{"compound": "α-quartz SiO2(0001) with 9.7 F per nm²", "system": "etch step (*O)2SiF2 + CHF3(g) → (*O)SiF3 + *OCHF2 (CHF3 breaking the Si-O back bond), 1.44 nm² cell", "method": "RPBE//r2SCAN+rVV10", "remark": "r2SCAN+rVV10 missed its lab check on barriers", "barrier height ΔE‡ above the adsorbed pre-reaction complex [eV]": 3.58, "transition-state energy minus the sum of the isolated reactant energies [eV]": 3.69, "energy barrier for the reverse reaction [eV]": 1.29, "E_a,overall (largest value of later-state energy minus earlier-state energy) [eV]": 3.69}
{"compound": "otherwise H-covered Si(111)", "system": "reaction H2O(g) → OH* + H* (dissociative adsorption) at two neighbouring top atoms (bare Si and bare Si), 1.15 nm² cell", "method": "r2SCAN+rVV10", "remark": "this method missed its lab check on barriers; a lower path may exist", "ΔE‡ (from the adsorbed state) [eV]": 0.04, "ΔE‡ measured from the infinitely separated reactants [eV]": -0.77, "activation energy for the back reaction [eV]": 2.16}